Simulation summary

According to ωB97M-V/SMD//B3LYP-D4, the aqueous reaction with reactants SiF(CH3)2(OSiH3) and HF and products SiF2(CH3)2 and SiH3(OH) (undissociated molecules at 1 mol/L in pure water, no explicit solvent) (remark: checked against only a few measurements; the continuum hydrates HF too weakly) has a ΔrG(25 °C) of -32.0 kJ mol⁻¹ and an Eel(products) − Eel(reactants) of -26.8 kJ mol⁻¹.
According to HSE06 on r2SCAN+rVV10 geometries, Te-doped t-Hf0.5Zr0.5O2 (P42/nmc, 6.25% Te on cation sites) (stress-free, one quasi-random Hf15Zr15Te2O64 cell) (remark: not checked against measurements) has a highest occupied state relative to that of the ferroelectric Pca2_1 phase (anion alignment) of -0.09 eV and an E_CBM − E_CBM(polar Pca21 phase), aligned at the anions of 0.08 eV.
According to HSE06, a vacancy–Si defect pair (V_O–Si_Al) in sapphire (alumina) (charge 0, spin 1/2, about C1 symmetry, nucleus: Si with 3 O at 1.78 to 1.93 Å, part of the defect and with the most spin) (remark: this charge is never the stable one; the isotropic part lacks core polarization) has a smallest-magnitude principal value of the ²⁹Si hyperfine tensor of -1688 MHz, a median-magnitude eigenvalue of A(²⁹Si) of -1690 MHz and a silicon-29 hyperfine interaction along the principal axis of strongest coupling of -1731 MHz.
According to r2SCAN-D4//ωB97X-D3(BJ), the gas-phase dissociation ScH(NHMe)2 → Sc(NHMe)2 + H (remark: not checked against measurements) has a BDE at 0 K of 3.09 eV.
According to HSE06 on r2SCAN geometries, an O atom (bonded to 3 In and 1 Zn; 3.98 Å from the defect) at an O vacancy (charge +2; the missing O was bonded to 3 In and 1 Ga; nearest metals In at 2.2 Å, In at 2.3 Å, In at 2.4 Å, Ga at 2.4 Å and In at 3.1 Å) in amorphous In-Ga-Zn-O (In:Ga:Zn = 4:1:1) (remark: such values missed their lab check; a learned potential made the glass) has a ¹⁷O NMR quadrupolar coupling parameter C_Q of 1.35 MHz.
According to HSE06 ΔSCF on r2SCAN+rVV10 geometries, a B atom (bonded to 3 F, and to O of the surface) of intact adsorbed BF3 on amorphous InGaZnO4 with a surface OH density of 6.9 nm⁻² (coverage 0.86 per nm²) (remark: its lab check passed, but had no case like this; one small patch, and a learned potential made the glass; the surface is metastable, as it has a lower form; partly dissociated, with a bond stretched by over 18%; a bond of the surface opens) has an EB(B 1s) (adsorbate-free surface E_vac = 0, calibrated to one experimental line) of 198.74 eV.
According to RPBE//rev-vdW-DF2, the reaction CN* → C* + N* on Ru(0001) precovered with 3.9 CN per nm² (1.02 nm² cell) has an activation energy (Ea) relative to the adsorbed reactant state of 1.66 eV, an ETS − E(separately adsorbed products) of 1.96 eV and a transition-state destabilisation relative to the clean surface, both energies referenced to the gas (positive = less stable) of 0.74 eV.
At the transition-state theory on r2SCAN+rVV10 level, the reaction Hf(NO3)4 → HfN4O12* (with its ring open) at a full inhibitor layer of butanethiol (bound by BuSH → C4H9* + S* + ½ H2; 2.7 per nm²), less one molecule per cell, on pristine W(110) (1.48 nm² cell, gas at 10 Pa) (remark: not checked against measurements; a higher saddle may lie on the way; an upper limit; with estimated vibrations) shows a base-10 logarithm of the per-site net rate in s⁻¹ at 150 °C, assuming no competing reactions of 4.1, a base-10 logarithm of the per-site net rate in s⁻¹ at 250 °C, assuming no competing reactions of 4.0 and a base-10 logarithm of the per-site net rate in s⁻¹ at 350 °C, assuming no competing reactions of 4.0.
According to ωB97M-V/SMD//B3LYP-D4 with 12 explicit outer waters, the uncharged aqueous species [Sn(HO2)(OH)3(H2O)2] (octahedral, singlet, ligand bound by 1 O, protonated at O; ligand, in any protonation state: peroxide) has a total intrinsic atomic orbital (IAO) charge on the outer waters of 0.04 e.
At the TASK level, an O vacancy with added S near the interface of amorphous SiO2 on amorphous InGaZnO4 (model 2) (0.5 Å into the amorphous InGaZnO4 from interface 1) (remark: one site in one model; one charge is only metastable; the glass itself may hold the carrier; includes a wider rearrangement of the stack; the same calculation in HSE06 missed its lab check) shows an Et − Ev (+1/0), a-InGaZnO4 of -0.30 eV.
At the r2SCAN molecular dynamics level, one impact of a neutral 6.8 eV Xe atom on bare Pt(111) (incident at 45° from the normal, on a line that passes 1.31 Å from Pt at the top and 1.61 Å from Pt at the top, slab at 0 K, depths below the host's highest atom, negative above it) (remark: one trajectory, not a mean) shows an E_kin of the projectile at 1.3 fs of 6.87 eV, an E_kin of the projectile at 24 fs of 6.90 eV, an E_kin of the projectile at 44.4 fs of 6.92 eV, an E_kin of the projectile at 64.8 fs of 6.79 eV, an E_kin of the projectile at 85.7 fs of 6.13 eV and an E_kin of the projectile at 108.4 fs of 4.77 eV.
At the PBE0-D3(BJ)//ωB97X-D3(BJ) level, the gas-phase dissociative electron attachment e⁻ + Nb(NtBu)(OH)2 → Nb(NtBu)(OH)⁻ + OH (remark: not checked against measurements; a ground state's spin is unsure) shows a 0 K thermochemical threshold energy of 4.34 eV.